Compound, Space group, Case, Functional, Remark, Result
ordered Mg0.25Zn0.75Cu, No. 123, "zinc-site gallium (Ga_Zn) (site 3 of 3), 1 in every 12 substituted", vdW-DF-cx, doubtful: it includes the strain energy of another functional's geometry, substitution energy E_sub 0.0 eV
Ti2RhSi2, P4/mbm, "neutral Si-on-Rh antisite, 30-atom cell", DFT (r2SCAN), -, electronic DOS in a window of about ±0.4 eV centered on the Fermi energy 0.603 states/eV per atom